| Compound | Space group | System | Theory | Remark | Result |
|---|---|---|---|---|---|
| HfZrO4 | Pc | Sr on Hf's site next to W on Hf's site, polar orthorhombic phase, Hf and Zr in alternate (001) planes, charge +1, spin 1/2, about C1 symmetry, nucleus: W with 7 O at 1.77 to 2.30 Å, part of the defect, 3.77 Å from the atom with the most spin | HSE | transition-metal guests' couplings missed their lab check; this charge is never the stable one; the PAW potential made test molecules' isotropic parts too large; the isotropic part lacks core polarization; in a test radical the isotropic part was over 25% off the all-electron value | principal ¹⁸³W hyperfine coupling constant (smallest in magnitude) -0.03 MHz; ¹⁸³W hyperfine tensor principal value of intermediate magnitude -0.13 MHz; largest-magnitude ¹⁸³W HFC principal component -0.14 MHz |
| CH4* → CH3* + H* on Si-terminated NbSi2(10-12) with 7.8 CH3 nm⁻² preadsorbed | - | 1.53 nm² cell | rev-vdW-DF2 | this method missed its lab check on clean surfaces' barriers; the surface itself rearranges; may include a further rebuilding of the surface | intrinsic activation energy of the surface step, from the adsorbed reactant 1.22 eV; E_TS relative to the gas-phase reactant 1.07 eV; ΔE_TS relative to the clean surface (gas-phase reference for both) 0.10 eV |
| trigonal Ta2C (tantalum hemicarbide) | P-3m1 | B interstitial, most stable site, B taken from α-rhombohedral B | RPBE on rescaled r2SCAN geometries | not checked against measurements | E_sol (no ZPE) 0.11 eV |
| MgO (magnesia) | - | substitutional vanadium impurity at the Mg site, charge +2, spin 1/2, about D4h symmetry, nucleus: Mg with 6 O at 2.06 to 2.13 Å, 3.01 Å from the atom with the most spin, mean of 4 alike | PBEsol on HSE06 geometries | - | ²⁵Mg quadrupolar coupling constant C_Q -1.44 MHz; Voronoi atomic spin population ρ 0.003 electrons |